We ran r²SCAN+SOC on the (110) Ta<sub>8</sub>Au surface (I4/mmm) (film thickness 20.4 Å) and found that its work function is 4.81 eV.
When a (110)-oriented film of Ir<sub>2</sub>ZnAl (approximately 13 Å thick) is calculated with r²SCAN, the work function is 5.04 eV.
When the (10-10) Ba<sub>2</sub>Al surface (P-62m) (film thickness 15.2 Å) is calculated with PBEsol, the work function is 2.21 eV.
When the (11-20) YScAu<sub>2</sub>Ge<sub>2</sub> surface (P3m1) (film thickness 8.7 Å) is calculated with PBEsol, the work function is 4.16 eV.
We ran optB88-vdW on the (110) surface of Nb3SiN (Cmcm) (12.5 Å film) and found that its work function is 3.97 eV.
When the (110) Hf<sub>2</sub>MnRh surface (P4/mmm) (film thickness 8.9 Å) is calculated with r²SCAN (remark: doubtful), the work function is 4.11 eV.
When the (100) BaRhPdSb<sub>2</sub> surface (P4/nmm) (film thickness 7.0 Å) is calculated with r²SCAN, the work function is 3.62 eV.
We ran HSE06 on the (001) TaRhP surface (Pnma) (film thickness 14.3 Å) and found that its work function is 4.41 eV.
We ran r²SCAN on the (11-20) Au<sub>2</sub>GeSb surface (R-3m) (film thickness 7.9 Å) and found that its work function is 4.71 eV.
When the (110) surface of CoPt2Cu (P4/mmm) (3.8 Å film) is calculated with PBEsol, the work function is 5.39 eV.
When the (100) La<sub>3</sub>Ir surface (Pnma) (film thickness 7.3 Å) is calculated with HSE06, the work function is 2.78 eV.
We ran r²SCAN on the (100) HfNb<sub>2</sub>VC<sub>4</sub> surface (I4/mmm) (film thickness 11.1 Å) and found that its work function is 3.66 eV.